HSE03 gives ZrPtZn (Cmcm) a theoretical band-gap energy of 0.00 eV.